PBE run on gamma-Be2(BO3)F finished: formation energy per atom = -2.8 eV per atom
r2SCAN run on RbFeAl2F9 (space group No. 65) finished: net magnetization = 0.0 μ_B/atom
PBE run on LiOsRh2 (space group No. 44) finished: formation energy per atom = 0.0 eV per atom
r²SCAN+rVV10 run on KAuO (space group No. 63) finished: formation energy per atom = -0.9 eV per atom
r2SCAN run on CaPr2O4 (space group No. 55) finished: mean atomic volume = 16 Å^3/atom
r²SCAN+rVV10 run on EuPb3 (space group No. 221) finished: maximum local magnetic moment = 6.89 μ_B, saturation magnetization = 0.00 T, magnitude of the spin polarisation of the Fermi-level density of states = 0.0 %, energy advantage of parallel spin alignment over the best alternative arrangement = -23 meV per magnetic atom
r2SCAN run on double perovskite LiLa2MoO6 finished: degree of spin polarisation of a current flowing in the best direction = 0.0 %, maximum altermagnetic splitting ΔE_max = 0.00 eV, mean altermagnetic band splitting = 0.000 eV, altermagnetic (AM) stabilisation energy ΔE = min(E_non-AM) − min(E_AM) = -2.1 meV per magnetic atom
HSEsol run on defect chalcopyrite CdAl2Te4 finished: mean atomic volume = 32 Å^3/atom